Computed values

AgH₄NSe₄W (space group I4̄) by rev-vdW-DF2 => directional harmonic mean hole mass ⟨1/m_h*⟩⁻¹ 0.990 m₀, median energy of optical excitations 3.402 eV
caesium manganese bromide (CsMnBr₃) (space group P6₃/mmc), -2% biaxial strain in the (0001) plane by HISS (remark: not the ground state; doubtful) => directional harmonic mean hole mass ⟨1/m_h*⟩⁻¹ 0.871 m₀
Ge₇S₆Se (space group R3̄) by mBEEF (remark: doubtful) => directional harmonic mean hole mass ⟨1/m_h*⟩⁻¹ 0.067 m₀
ordered Mg₀.₂₅Zn₀.₇₅S (space group P3m1) by DFT (PBEsol) => directional harmonic mean hole mass ⟨1/m_h*⟩⁻¹ 0.472 m₀
Bi₂O₈SbTa (space group P2/c) by DFT (r2SCAN) => directional harmonic mean hole mass ⟨1/m_h*⟩⁻¹ 0.950 m₀
AlNbO₆Pb₂ (space group Fm3̄m) by DFT (PBEsol) => directional harmonic mean hole mass ⟨1/m_h*⟩⁻¹ 0.421 m₀
As₃SbTe₆ (space group P2₁/m), +3.6% biaxial strain in the (001) plane, other dimensions held by DFT (r2SCAN) => directional harmonic mean hole mass ⟨1/m_h*⟩⁻¹ 0.528 m₀, strain energy E_s 14.05 meV atom⁻¹, mean biaxial stress (tension positive) 1.744 GPa
C6Cl3F3 (space group C2/c) by DFT-LDA (remark: doubtful) => directional harmonic mean hole mass ⟨1/m_h*⟩⁻¹ 5.834 m₀
RbTiPO5 (space group Pna21) by hybrid DFT (HSE06) (remark: doubtful) => directional harmonic mean hole mass ⟨1/m_h*⟩⁻¹ 1.958 m₀
HgSeTeZn (space group P4̄m2) by DFT (r2SCAN) (remark: doubtful: the gap is so narrow that the bands may be inverted) => directional harmonic mean hole mass ⟨1/m_h*⟩⁻¹ 0.077 m₀
Be2GeSiAs4 (space group I-4) by DFT (PBEsol) => directional harmonic mean hole mass ⟨1/m_h*⟩⁻¹ 0.196 m₀
Bi₃O₂S₄Sb (space group Cm) by DFT-LDA (remark: doubtful) => directional harmonic mean hole mass ⟨1/m_h*⟩⁻¹ 1.893 m₀